Relaxed structures from a DFT study of Li on In's site in InAlP2 (P-4m2)

They can include metastable forms and reference structures, such as a clean host or a free molecule. Learned potentials proposed many of the starting structures, and made any amorphous part.

A periodic cell (Al24In23LiP48, charge -1, atomic moments summing to 0.5 μB), relaxed in r2SCAN:
96
Lattice="0 8.0328 11.3876 8.0328 -12.0491 0 8.0328 12.0491 0" pbc="T T T"
In 8.035 -8.161 0.009
In 4.003 -3.999 0.002
In 8.034 -4.038 0.003
In 12.061 -4 0.001
In 8.031 8.165 0.008
P 8.032 -6.078 1.534
P 4.004 -1.988 1.544
P 8.031 -2.011 1.549
P 12.057 -1.99 1.545
P 4.007 1.991 1.542
P 8.031 2.014 1.536
P 12.059 1.99 1.541
P 4.016 6.024 1.539
P 12.048 6.024 1.538
P 8.031 6.075 1.526
P 8.036 -10.15 1.582
P 8.031 10.146 1.586
Al 6.022 -6.034 2.839
Al 10.04 -6.032 2.838
Al 6.009 -2.004 2.834
Al 10.05 -2.005 2.834
Al 1.991 2 2.843
Al 6.014 2.008 2.826
Al 10.047 2.006 2.824
Al 14.074 1.996 2.839
Al 6.025 6.034 2.834
Al 10.036 6.034 2.833
Al 6.038 10.056 2.845
Al 10.023 10.06 2.847
P 6.025 -4.017 4.13
P 10.041 -4.017 4.13
P 6.027 0.006 4.136
P 10.037 0.006 4.136
P 2.016 4.016 4.143
P 6.028 4.016 4.128
P 10.036 4.015 4.127
P 14.052 4.012 4.141
P 6.019 8.033 4.139
P 10.043 8.034 4.137
P 2.023 0.006 4.164
P 14.046 0.003 4.16
In 8.033 -8.021 5.687
In 8.033 -4.019 5.692
In 4.023 -0.003 5.705
In 8.032 -0.009 5.693
In 12.044 -0.001 5.699
In 4.024 4.023 5.692
In 8.032 4.021 5.687
In 12.041 4.022 5.687
In 4.015 8.033 5.695
In 8.032 8.035 5.683
In 12.048 8.033 5.691
In 8.032 12.049 5.691
P 8.03 -6.025 7.237
P 8.032 -2.011 7.235
P 4.024 2.011 7.248
P 8.032 2.011 7.241
P 12.041 2.013 7.245
P 4.019 6.023 7.24
P 8.031 6.027 7.241
P 12.042 6.022 7.236
P 4.013 10.043 7.239
P 8.031 10.037 7.243
P 12.052 10.036 7.242
P 8.032 14.061 7.242
Al 10.036 1.998 8.55
Al 6.021 6.032 8.543
Al 10.039 6.033 8.541
Al 6.019 10.037 8.538
Al 10.042 10.035 8.537
Al 6.022 14.076 8.543
Al 10.039 14.076 8.545
Al 6.023 -2.075 8.557
Al 10.041 -2.071 8.553
Al 6.028 1.996 8.553
Al 2.007 6.087 8.555
Al 14.05 6.086 8.551
P 6.034 -0.027 9.83
P 10.035 -0.025 9.827
P 2.002 4.043 9.831
P 6.026 4.014 9.84
P 10.041 4.015 9.837
P 14.062 4.043 9.829
P 6.011 8.036 9.842
P 10.055 8.035 9.843
P 6.02 12.056 9.831
P 10.046 12.055 9.829
P 1.9 8.034 9.855
P 14.168 8.027 9.858
Li 8.036 -4.011 11.327
In 3.923 8.034 11.325
In 12.142 8.032 11.325
In 8.032 8.031 11.367
In 4.004 12.035 11.386
In 12.062 12.035 11.385
In 8.033 12.076 11.376

A periodic cell (Al24In23LiP48, charge +3, atomic moments summing to 0.4 μB), relaxed in r2SCAN:
96
Lattice="0 8.0328 11.3876 8.0328 -12.0491 0 8.0328 12.0491 0" pbc="T T T"
In 4.038 -4.009 0.014
In 8.047 -4.043 0.003
In 12.017 -4.015 0.021
In 8.128 0.003 0.023
In 4.027 4.022 0.024
In 12.014 4.028 0.029
In 8.043 4.051 0.019
P 16 0.003 0.062
Li 2.09 -0.005 1.407
P 8.105 -10.239 1.466
P 8.046 -6.082 1.542
P 8.053 -2.023 1.541
P 12.088 -1.962 1.493
P 12.082 1.985 1.515
P 8.106 10.243 1.458
P 4.027 -1.976 1.552
P 4.03 1.987 1.563
P 8.045 2.023 1.551
P 4.027 6.027 1.562
P 12.058 6.037 1.56
P 8.033 6.093 1.551
Al 6.04 -6.052 2.831
Al 10.049 -6.003 2.837
Al 6.055 -1.993 2.846
Al 10.068 -1.99 2.822
Al 14.054 1.934 2.829
Al 10.06 1.981 2.831
Al 10.045 6.012 2.834
Al 6.019 10.103 2.821
Al 6.049 2.018 2.875
Al 2.065 2.085 2.945
Al 6.029 6.053 2.858
Al 10.097 9.969 2.938
P 6.049 -4.025 4.108
P 10.056 -3.997 4.13
P 2.02 0 4.145
P 10.053 3.998 4.114
P 14.111 3.971 4.1
P 6.047 8.086 4.114
P 6.056 -0.002 4.157
P 10.059 -0.015 4.151
P 14.046 -0.013 4.18
P 6.021 4.041 4.157
P 2.016 4.07 4.182
P 10.033 7.992 4.174
In 12.066 3.955 5.637
In 8.034 -4 5.661
In 4.047 0.033 5.686
In 8.06 0 5.709
In 12.026 -0.033 5.747
In 8.049 4.002 5.677
In 4.036 4.054 5.745
In 8.01 8.037 5.717
In 12.098 8.032 5.661
In 4.026 8.053 5.684
In 8.031 12.056 5.701
In 8.037 16.051 5.717
P 8.043 2.006 7.247
P 8.029 6.008 7.225
P 12.023 6.011 7.199
P 12.011 10.03 7.222
P 8.025 10.053 7.24
P 8.028 -5.983 7.271
P 8.018 -2.047 7.294
P 4.03 2.017 7.251
P 12.067 2.002 7.253
P 3.975 6.082 7.298
P 3.962 9.997 7.314
P 8.039 14.053 7.26
Al 14.022 5.639 8.306
Al 5.972 -1.682 8.369
Al 10.049 2.018 8.534
Al 6.038 2.05 8.541
Al 6.03 6.005 8.526
Al 10.019 6.01 8.539
Al 6.019 10.063 8.533
Al 10.052 14.047 8.541
Al 9.989 -2.009 8.645
Al 1.967 6.027 8.633
Al 10.012 10.051 8.552
Al 6.031 14.003 8.555
P 10.064 0.017 9.849
P 2.037 4.004 9.845
P 10.045 4.013 9.831
P 6.155 8.034 9.779
P 10.105 8.03 9.804
P 10.038 12.052 9.841
P 6.018 0.062 9.893
P 6.037 4.03 9.852
P 6.031 12.027 9.868
P 6.021 16.003 9.886
P 1.862 8.033 10.105
In 4.227 8.043 11.312
In 12.206 8.061 11.26
In 8.07 -0.056 11.374
In 8.075 16.126 11.369

A periodic cell (Al12In11LiP24, charge +4), relaxed in HSE06:
48
Lattice="-4.0164 -8.0328 -5.6938 4.0164 -8.0328 5.6938 -8.0328 4.0164 5.6938" pbc="T T T"
Al -6.072 -6.145 -2.939
Al -2.033 -10.085 -2.794
Al -2.023 -6.016 -2.83
P -6 -4.088 -1.725
P -6.081 -8.046 -1.557
P -2.088 -8.044 -1.572
P -2.098 -4.032 -1.574
P -2.132 -12.056 -1.52
In -7.926 -4.061 -0.164
In -4.099 -8.062 0.012
In -4.118 -4.049 -0.035
Li -10.054 -4.07 1.325
P -0.001 -14.275 1.374
P -0.107 -10.075 1.427
P -0.117 -5.988 1.439
P 0.002 -1.813 1.381
P -8.122 -6.01 1.494
P -4.078 -6.032 1.504
P -8.099 -2.061 1.45
P -4.059 -2.046 1.5
P -4.141 -10.061 1.591
Al -2.08 -10.07 2.78
Al -6.092 -6.016 2.771
Al -2.086 -5.961 2.797
Al -6.103 -2.037 2.783
Al -2.046 -1.927 2.773
Al -6.153 -10.039 2.907
P -2.02 -8.021 4.03
P -2.057 -3.947 4.042
P -6.069 -8.005 4.088
P -6.082 -4.023 4.052
P -6.07 -0.039 4.087
P -6.293 -12.052 4.365
In -8.065 -8.125 5.588
In -4.057 -8.067 5.605
In -8.055 -4.01 5.589
In -4.089 -3.994 5.565
In -8.064 0.076 5.585
P 3.859 -8.045 5.681
In -0.163 -3.974 5.693
In -4.08 0.004 5.65
In -0.477 -7.984 5.97
P -4.042 -6.001 7.146
P -4.071 -2.047 7.2
P -0.131 -5.92 7.309
Al -6.091 -6.483 8.109
Al -6.115 -1.56 8.151
Al -2.167 -6.022 8.627

A periodic cell (Al12In11LiP24, charge +3, net moment 1 μB), relaxed in HSE06:
48
Lattice="-4.0164 -8.0328 -5.6938 4.0164 -8.0328 5.6938 -8.0328 4.0164 5.6938" pbc="T T T"
Al -6.112 -6.136 -2.945
Al -2.047 -10.101 -2.796
Al -2.03 -6.004 -2.823
P -5.989 -4.074 -1.727
P -6.113 -8.054 -1.561
P -2.092 -8.046 -1.574
P -2.1 -4.019 -1.565
P -2.141 -12.063 -1.506
In -7.925 -4.062 -0.176
In -4.122 -8.057 -0.002
In -4.115 -4.01 -0.01
Li -10.048 -4.051 1.331
P -0.011 -14.28 1.39
P -0.12 -10.069 1.437
P -4.056 -1.942 1.424
P -0.009 -1.818 1.399
P -8.127 -6.007 1.502
P -4.106 -6.026 1.495
P -0.141 -5.986 1.453
P -8.102 -2.067 1.457
P -4.171 -10.053 1.583
Al 1.854 -5.767 2.634
Al -6.071 -2.005 2.743
Al -2.109 -10.041 2.78
Al -6.102 -6.014 2.792
Al -2.119 -5.993 2.799
Al -2.09 -1.945 2.76
Al -6.173 -10.042 2.916
P -2.037 -8.024 4.05
P -6.079 -3.997 4.046
P -2.058 -3.962 4.047
P -6.069 -8.007 4.111
P -6.072 -0.038 4.092
P -6.282 -12.068 4.352
In -8.074 -8.123 5.606
In -4.032 -8.056 5.632
In -0.011 -7.948 5.577
In -8.056 -4 5.595
In -4.087 -3.988 5.583
In -8.061 0.071 5.602
P 3.862 -8.051 5.689
In -0.161 -3.997 5.717
In -4.102 -0.019 5.683
P -4.065 -5.992 7.171
P -0.126 -6.006 7.239
P -4.124 -2.06 7.251
Al -6.118 -6.375 8.199
Al -2.135 -6.046 8.584

A periodic cell (Al12In11LiP24, charge +2), relaxed in HSE06 with forces of up to 0.11 eV/Å left:
48
Lattice="-4.0164 -8.0328 -5.6938 4.0164 -8.0328 5.6938 -8.0328 4.0164 5.6938" pbc="T T T"
Al -6.154 -6.137 -2.96
Al -2.05 -10.144 -2.777
Al -2.017 -6.005 -2.82
P -5.975 -4.062 -1.745
P -6.161 -8.06 -1.559
P -2.095 -8.059 -1.57
P -2.082 -4.016 -1.564
P -2.157 -12.116 -1.511
In -7.906 -4.074 -0.183
In -0.073 -12.134 -0.078
In -4.152 -8.033 -0.017
In -4.105 -3.935 -0.008
P -0.1 -0.037 0.021
P -4.018 -1.768 1.275
P 0 -14.288 1.41
P -0.127 -10.052 1.444
Li -9.998 -4.075 1.37
P 0.008 -1.832 1.422
P -8.128 -6.017 1.513
P -4.142 -5.985 1.47
P -0.15 -5.976 1.493
P -8.081 -2.074 1.455
P -4.21 -10.026 1.584
Al -6.002 -1.972 2.68
Al -2.132 -1.937 2.721
Al -2.137 -10.002 2.784
Al -6.109 -5.998 2.809
Al -2.16 -6.001 2.782
Al -6.226 -10.043 2.911
Al 1.706 -6.147 2.984
P -6.064 -3.959 4.04
P -2.073 -3.95 4.037
P -6.088 -8.005 4.121
P -2.031 -8.007 4.064
P -6.063 -0.043 4.092
P -6.251 -12.078 4.351
In 0.305 -7.786 5.184
In -4.022 -8.061 5.621
In -8.055 -3.959 5.608
In -4.082 -3.959 5.619
In -8.043 0.044 5.63
In -0.161 -3.981 5.726
In -4.136 -0.084 5.752
P -0.129 -6.056 7.163
P -4.062 -6.001 7.173
P -4.251 -2.1 7.364
Al -6.119 -6.351 8.212
Al -2.097 -6.062 8.554

A periodic cell (Al12In11LiP24, charge +1, net moment 1 μB), relaxed in HSE06 with forces of up to 0.18 eV/Å left:
48
Lattice="-4.0164 -8.0328 -5.6938 4.0164 -8.0328 5.6938 -8.0328 4.0164 5.6938" pbc="T T T"
P -4.037 -9.17 -3.999
P -4.024 -6.838 -4.005
Al -2.07 -9.855 -2.773
Al -6.021 -6.158 -2.794
Al -2.03 -6.182 -2.813
P -2.122 -4.05 -1.653
P -2.105 -12.02 -1.639
P -5.999 -4.072 -1.579
P -6.139 -8.014 -1.359
P -1.936 -8.01 -1.334
In -7.985 -4.039 0.038
In -4.031 -4.007 0.041
In -8.133 -8 0.136
In -4.044 -8.009 0.054
In 0.081 -8.048 0.12
P -0.007 -10.154 1.568
P -4.009 -10.058 1.55
P -8.093 -5.984 1.633
P -4.049 -6.005 1.591
P -0.02 -5.945 1.57
P -8.046 -2.024 1.565
P -4 -1.978 1.551
Al -6.043 -10.01 2.783
Al -6.015 -2.02 2.835
Al -2.025 -10.063 2.866
Al 1.992 -6.072 2.853
Al -6.051 -5.996 2.878
Al -2.038 -5.997 2.866
Al -2.013 -1.846 2.898
P -5.795 -12.07 3.957
P -5.989 -8.053 4.132
P 2.057 -8.053 4.081
P -1.994 -8.036 4.129
P -1.962 -3.947 4.096
P -6.006 0.015 4.132
P -6.022 -3.999 4.177
In -8.108 -0.208 5.436
In -8.085 -7.909 5.468
In 0.084 -8.062 5.616
In -3.98 -8.06 5.699
In -3.967 -3.991 5.65
In -0.007 -4.033 5.709
P 0.049 -6.07 7.206
P -4.008 -6.022 7.186
P -4.052 -2.027 7.252
Al -1.992 -6.078 8.438
Al -6.005 -6 8.51
Li -3.934 -4.014 10.959

A periodic cell (Al12In11LiP24, net moment 2 μB), relaxed in HSE06:
48
Lattice="-4.0164 -8.0328 -5.6938 4.0164 -8.0328 5.6938 -8.0328 4.0164 5.6938" pbc="T T T"
Al -2.011 -10.039 -2.821
Al -6.027 -6.016 -2.82
Al -2.02 -6.02 -2.82
P -1.985 -12.072 -1.546
P -6.034 -8.023 -1.531
P -2.001 -8.031 -1.528
P -6.09 -4.008 -1.517
P -2.028 -3.999 -1.532
In -3.993 -12.057 0.002
In -4.018 -8.029 0.008
In 0.006 -8.037 0.009
Li -12.038 -4.007 0.007
In -8.168 -4.013 -0.006
In -4.048 -4.007 0.014
In -0.008 -3.914 0.001
P 0.006 -10.085 1.543
P -3.998 -10.044 1.545
P -8.056 -6.018 1.547
P 0.016 -5.986 1.536
P -8.061 -2.005 1.542
P -0.007 -14.139 1.604
P -4.016 -6.022 1.559
P -4.015 -1.998 1.557
P -0.004 -1.924 1.607
Al -6.029 -10.061 2.816
Al -6.036 -6.023 2.841
Al -1.99 -6.018 2.843
Al -6.044 -2.003 2.834
Al -1.998 -10.054 2.854
Al -2.009 -1.999 2.872
P -6.154 -12.061 4.077
P -6.014 -8.051 4.117
P -1.938 -8.035 4.134
P 2.117 -8.04 4.077
P -6.032 -4.013 4.134
P -6.052 0.012 4.122
P -1.992 -4.022 4.151
In -8.006 -8.135 5.69
In -3.985 -8.053 5.656
In 0.121 -8.039 5.683
In -4.017 -4.019 5.676
In -4.044 0.021 5.676
P -4.015 -6.047 7.193
P 0.019 -6.036 7.234
P -4.009 -1.994 7.198
Al -5.999 -6.039 8.516
Al -2.021 -6.023 8.499
Al -5.991 -2.01 8.513

A periodic cell (Al12In11LiP24, charge -1, net moment 1 μB), relaxed in HSE06:
48
Lattice="-4.0164 -8.0328 -5.6938 4.0164 -8.0328 5.6938 -8.0328 4.0164 5.6938" pbc="T T T"
Al -2.006 -10.039 -2.831
Al -6.018 -6.024 -2.845
Al -2.01 -6.017 -2.838
P -1.997 -12.082 -1.564
P -2.011 -3.984 -1.556
P -6.041 -8.026 -1.533
P -1.997 -8.027 -1.538
P -6.033 -4.013 -1.539
In -8.119 -4.01 -0.061
In -3.994 -12.068 0.003
In -4.016 -8.03 0
In 0.006 -8.032 0.013
In -4.018 -4.001 0.001
P 0.001 -10.09 1.522
P -4.011 -10.042 1.532
P -8.043 -6.002 1.542
P 0 -5.973 1.526
P -8.039 -2.018 1.54
P -4.019 -1.985 1.543
P 0.005 -14.168 1.587
P -4.023 -6.019 1.55
P -0.001 -1.91 1.6
Al -2.005 -10.054 2.835
Al 2.003 -9.987 2.849
Al -6.039 -6.032 2.847
Al -2.004 -6.026 2.841
Al -6.033 -1.995 2.839
Al -6.014 -10.108 2.856
Al 2.004 -6.086 2.854
Al -2.012 -1.998 2.859
P -6.025 -8.059 4.125
P -1.999 -8.041 4.132
P -6.027 -4.013 4.138
P -2.002 -4.023 4.149
P -6.03 0.027 4.127
P -6.126 -12.057 4.159
P 2.106 -8.039 4.156
In 0.081 -8.036 5.624
In -8.026 -8.148 5.688
In -4.013 -8.036 5.685
In -4.016 -4.019 5.7
In -4.038 0.004 5.707
In -8.035 0.113 5.683
P 0.015 -6.056 7.223
P -4.013 -6.032 7.234
P -4.016 -2.007 7.241
Al -1.989 -5.966 8.538
Li -4.015 -4.015 11.311

A periodic cell (Al12In11LiP24, charge -2), relaxed in HSE06:
48
Lattice="-4.0164 -8.0328 -5.6938 4.0164 -8.0328 5.6938 -8.0328 4.0164 5.6938" pbc="T T T"
Li -4.008 -8.033 -5.684
Al -2.07 -10.067 -2.865
Al -5.962 -6.006 -2.875
Al -2.069 -5.997 -2.867
P -1.979 -12.076 -1.554
P -6.031 -8.029 -1.56
P -2.003 -8.031 -1.573
P -6.04 -4.008 -1.535
P -1.987 -3.992 -1.547
In -8.127 -4.011 -0.058
In -3.988 -12.072 -0.003
In 0.004 -12.141 0.049
In -4.011 -8.031 -0.02
In -0.017 -8.034 0.005
In -4.008 -3.995 -0.011
In -0.002 -3.922 0.051
P 0.004 -14.165 1.516
P 0.001 -10.059 1.529
P -4.011 -10.037 1.534
P -8.056 -6.009 1.544
P -4.022 -6.02 1.544
P -0.003 -6.007 1.528
P -8.051 -2.019 1.549
P 0 -1.899 1.521
P -4.005 -1.991 1.551
Al -1.999 -10.044 2.841
Al -6.044 -6.035 2.84
Al -1.999 -6.033 2.844
Al -6.03 -1.994 2.834
Al -1.949 -2.018 2.822
Al -6.018 -10.106 2.864
Al 1.997 -9.983 2.872
Al 1.994 -6.088 2.87
P -6.038 -8.051 4.131
P -6.033 -4.015 4.136
P -6.042 0.016 4.135
P -6.142 -12.055 4.165
P -2 -8.038 4.151
P 2.132 -8.036 4.171
P -2.009 -4.026 4.151
In 0.101 -8.034 5.634
In -4.023 -8.039 5.691
In -4.019 -4.021 5.703
In -4.025 0.006 5.687
P 0.023 -6.051 7.236
P -4.016 -6.033 7.245
P -4.021 -2.002 7.24
Al -1.986 -5.969 8.551

A periodic cell (Al12In11LiP24, charge -1, net moment 1 μB), relaxed in HSE06:
48
Lattice="-4.0164 -8.0328 -5.6938 4.0164 -8.0328 5.6938 -8.0328 4.0164 5.6938" pbc="T T T"
Li -3.957 -8.029 -5.591
Al -2.065 -10.048 -2.865
Al -5.967 -6.004 -2.853
Al -2.072 -6.009 -2.859
P -2.012 -8.031 -1.556
P -1.975 -12.048 -1.541
P -6.022 -8.025 -1.549
P -6.08 -4.012 -1.517
P -2.006 -4.016 -1.524
In -3.987 -12.062 0.002
In 0.023 -12.131 0.041
In -4.013 -8.034 -0.004
In -0.01 -8.035 -0.005
In -8.173 -4.012 -0.035
In -4.038 -4.003 0.002
In 0.001 -3.936 0.047
P -0.009 -14.136 1.527
P 0.008 -10.053 1.534
P -3.997 -10.043 1.547
P -8.061 -6.015 1.538
P 0.018 -6.021 1.541
P -8.066 -2.013 1.543
P -0.012 -1.931 1.528
P -4.008 -6.023 1.552
P -4.007 -2.01 1.575
Al -6.02 -10.08 2.845
Al -6.038 -6.03 2.832
Al -6.046 -2 2.837
Al -1.95 -2.017 2.844
Al -1.989 -10.057 2.855
Al -1.984 -6.019 2.855
P -6.185 -12.05 4.126
P -6.026 -8.044 4.126
P -1.958 -8.037 4.148
P 2.008 -8.034 4.065
P -6.034 -4.018 4.133
P -6.05 0.01 4.134
P -2 -4.021 4.163
In -4.004 -8.052 5.672
In 0.078 -8.033 5.729
In -4.023 -4.023 5.685
In -4.024 0.02 5.667
P -4.015 -6.043 7.215
P -4.004 -1.995 7.205
P 0.02 -6.024 7.261
Al -6.012 -6.056 8.527
Al -2.013 -5.991 8.542
Al -5.99 -1.98 8.524

A periodic cell (Al12In11LiP24), relaxed in HSE06:
48
Lattice="-4.0164 -8.0328 -5.6938 4.0164 -8.0328 5.6938 -8.0328 4.0164 5.6938" pbc="T T T"
P -4.008 -6.784 -4.028
Al -2.023 -9.882 -2.777
Al -6.018 -6.151 -2.806
P -2.075 -12.041 -1.627
P -5.978 -4.076 -1.583
P -2.086 -4.033 -1.628
P -6.127 -8.009 -1.365
P -1.927 -8.007 -1.363
In -8.056 -4.033 -0.078
In -4.005 -12.062 0.021
In -4.026 -4.002 0.033
In -8.128 -8.007 0.139
In -4.027 -8.011 0.053
P 0.002 -10.188 1.523
P -3.993 -10.042 1.538
P -0.016 -5.889 1.539
P -8.028 -2.045 1.537
P -8.074 -5.954 1.604
P -4.042 -6.003 1.59
P -4.008 -1.974 1.563
P -0.018 -1.23 1.679
Al -5.991 -10.124 2.836
Al -2.001 -10.082 2.841
Al 1.986 -6.068 2.828
Al -6.032 -2 2.85
Al -6.057 -6.017 2.881
Al -2.02 -5.994 2.857
Al -10.014 -2.143 2.876
Al -2.024 -1.855 2.911
P 1.98 -8.061 4.043
P -6.031 -12.073 4.109
P -5.994 -8.092 4.121
P -2.006 -8.044 4.11
P -1.959 -3.953 4.108
P -6 0.055 4.127
P -6.013 -4.002 4.17
In -8.063 -8.112 5.54
In -8.077 0.041 5.529
In 0.049 -8.056 5.62
In -3.991 -8.052 5.696
In -3.971 -3.998 5.678
In -7.947 -4.017 5.804
P 0.056 -6.077 7.201
P -3.98 -6.028 7.205
P -4.021 -2.029 7.269
Al -6.013 -6.013 8.484
Al -1.95 -5.968 8.496
Li -4.045 -4.029 10.913

A periodic cell (Al12In11LiP24, charge +4), relaxed in DD-RSH-CAM with forces of up to 0.10 eV/Å left:
48
Lattice="-4.0164 -8.0328 -5.6938 4.0164 -8.0328 5.6938 -8.0328 4.0164 5.6938" pbc="T T T"
Al -6.07 -6.149 -2.944
Al -2.036 -10.086 -2.796
Al -2.026 -6.016 -2.832
P -5.996 -4.092 -1.736
P -6.08 -8.046 -1.562
P -2.09 -8.044 -1.578
P -2.1 -4.033 -1.578
P -2.135 -12.055 -1.522
In -7.926 -4.062 -0.17
In -4.098 -8.064 0.014
In -4.119 -4.049 -0.035
Li -10.055 -4.07 1.326
P 0 -14.276 1.373
P -0.107 -10.072 1.434
P -0.116 -5.991 1.446
P 0.003 -1.813 1.38
P -8.125 -6.008 1.497
P -4.077 -6.033 1.511
P -8.101 -2.064 1.452
P -4.057 -2.045 1.505
P -4.144 -10.063 1.601
Al -2.08 -10.071 2.781
Al -6.094 -6.015 2.768
Al -2.086 -5.96 2.798
Al -6.104 -2.036 2.78
Al -2.043 -1.923 2.768
Al -6.155 -10.041 2.914
P -2.013 -8.021 4.022
P -6.082 -4.023 4.044
P -2.055 -3.943 4.033
P -6.068 -8.003 4.083
P -6.069 -0.041 4.081
P -6.303 -12.052 4.368
In -8.065 -8.124 5.588
In -4.054 -8.066 5.604
In -8.054 -4.01 5.588
In -4.088 -3.993 5.563
In -8.063 0.075 5.585
P 3.85 -8.046 5.682
In -0.165 -3.974 5.694
In -4.08 0.002 5.652
In -0.457 -7.981 5.961
P -4.042 -5.998 7.154
P -4.072 -2.052 7.21
P -0.133 -5.918 7.318
Al -6.091 -6.475 8.116
Al -6.116 -1.567 8.158
Al -2.169 -6.021 8.633

A periodic cell (Al12In11LiP24, charge +3, net moment 1 μB), relaxed in DD-RSH-CAM:
48
Lattice="-4.0164 -8.0328 -5.6938 4.0164 -8.0328 5.6938 -8.0328 4.0164 5.6938" pbc="T T T"
Al -6.11 -6.139 -2.949
Al -2.05 -10.101 -2.797
Al -2.033 -6.003 -2.825
P -5.984 -4.077 -1.738
P -6.112 -8.053 -1.566
P -2.093 -8.046 -1.58
P -2.102 -4.019 -1.569
P -2.142 -12.063 -1.511
In -7.927 -4.063 -0.183
In -4.122 -8.059 -0.001
In -4.115 -4.011 -0.01
Li -10.05 -4.05 1.331
P -0.011 -14.281 1.389
P -0.118 -10.067 1.444
P -4.055 -1.939 1.427
P -0.009 -1.818 1.398
P -8.13 -6.004 1.505
P -4.106 -6.028 1.502
P -0.139 -5.988 1.461
P -8.104 -2.071 1.459
P -4.174 -10.054 1.593
Al 1.854 -5.777 2.644
Al -6.073 -2.004 2.739
Al -2.108 -10.041 2.779
Al -6.104 -6.013 2.791
Al -2.118 -5.992 2.799
Al -2.087 -1.942 2.756
Al -6.176 -10.043 2.922
P -2.028 -8.024 4.044
P -6.078 -3.996 4.038
P -2.055 -3.959 4.038
P -6.065 -8.005 4.106
P -6.071 -0.039 4.086
P -6.294 -12.069 4.353
In -8.073 -8.122 5.606
In -4.027 -8.055 5.634
In 0.003 -7.947 5.573
In -8.055 -3.999 5.595
In -4.086 -3.986 5.582
In -8.061 0.07 5.603
P 3.851 -8.052 5.69
In -0.161 -3.997 5.718
In -4.101 -0.021 5.686
P -4.065 -5.988 7.179
P -0.127 -6.008 7.245
P -4.125 -2.064 7.26
Al -6.117 -6.364 8.208
Al -2.136 -6.044 8.588

A periodic cell (Al12In11LiP24, charge +2), relaxed in DD-RSH-CAM with forces of up to 0.12 eV/Å left:
48
Lattice="-4.0164 -8.0328 -5.6938 4.0164 -8.0328 5.6938 -8.0328 4.0164 5.6938" pbc="T T T"
Al -6.154 -6.139 -2.964
Al -2.053 -10.144 -2.779
Al -2.02 -6.005 -2.822
P -5.969 -4.064 -1.757
P -6.162 -8.06 -1.565
P -2.095 -8.06 -1.576
P -2.082 -4.017 -1.568
P -2.158 -12.116 -1.516
In -7.907 -4.076 -0.19
In -0.072 -12.133 -0.077
In -4.152 -8.035 -0.018
In -4.106 -3.934 -0.007
P -0.111 -0.038 0.021
P -4.019 -1.765 1.28
P -0.001 -14.289 1.411
Li -10 -4.075 1.369
P 0.007 -1.831 1.422
P -0.125 -10.051 1.451
P -8.131 -6.014 1.516
P -4.143 -5.986 1.476
P -0.15 -5.977 1.5
P -8.083 -2.078 1.457
P -4.213 -10.025 1.593
Al -6.004 -1.971 2.678
Al -2.13 -1.935 2.718
Al -2.137 -10.001 2.784
Al -6.112 -5.998 2.808
Al -2.16 -6.002 2.783
Al -6.228 -10.044 2.917
Al 1.711 -6.146 2.982
P -6.063 -3.958 4.033
P -2.07 -3.949 4.028
P -6.086 -8.003 4.117
P -2.022 -8.008 4.062
P -6.062 -0.044 4.086
P -6.262 -12.079 4.353
In 0.317 -7.792 5.186
In -4.019 -8.06 5.623
In -8.053 -3.959 5.607
In -4.079 -3.958 5.617
In -8.042 0.045 5.631
In -0.161 -3.98 5.728
In -4.136 -0.085 5.754
P -0.132 -6.061 7.167
P -4.061 -5.997 7.181
P -4.248 -2.102 7.37
Al -6.119 -6.343 8.219
Al -2.098 -6.061 8.559

A periodic cell (Al12In11LiP24, charge +1, net moment 1 μB), relaxed in DD-RSH-CAM with forces of up to 0.10 eV/Å left:
48
Lattice="-4.0164 -8.0328 -5.6938 4.0164 -8.0328 5.6938 -8.0328 4.0164 5.6938" pbc="T T T"
P -4.01 -6.761 -4.019
Al -2.022 -9.883 -2.765
Al -1.986 -6.154 -2.801
Al -6.027 -6.146 -2.79
P -2.053 -12.032 -1.609
P -6.023 -4.074 -1.572
P -2.1 -4.042 -1.607
P -6.123 -8.01 -1.371
P -1.934 -8.008 -1.361
In -4 -12.056 0.017
In -8.089 -4.03 -0.023
In -4.053 -4.01 0.049
In -8.134 -7.995 0.119
In -4.029 -8.011 0.061
P -0.001 -10.199 1.533
P -0.005 -5.891 1.541
P -8.043 -2.028 1.55
P -3.984 -10.049 1.555
P -8.081 -5.966 1.618
P -4.034 -6.01 1.608
P -4.006 -1.983 1.579
P -0.017 -1.243 1.682
Al -6.006 -10.067 2.804
Al -1.994 -10.088 2.852
Al -6.052 -6.008 2.881
Al -2.002 -5.982 2.854
Al -6.04 -2.005 2.851
Al -2.021 -1.858 2.918
P -6.019 -12.072 4.021
P 1.96 -8.061 3.955
P -5.986 -8.078 4.118
P -1.955 -8.04 4.093
P -1.948 -3.951 4.103
P -6.02 0.045 4.123
P -6.018 -4 4.164
In -8.041 -8.152 5.57
In -8.084 0.063 5.552
In -3.964 -8.064 5.673
In 0.079 -8.06 5.665
In -3.97 -3.997 5.657
In -7.948 -4.024 5.803
P 0.055 -6.063 7.217
P -3.989 -6.037 7.177
P -4.016 -2.022 7.246
Al -6.002 -6.076 8.458
Al -1.983 -6.024 8.462
Al -6.022 -1.991 8.493
Li -4.053 -4.022 10.967
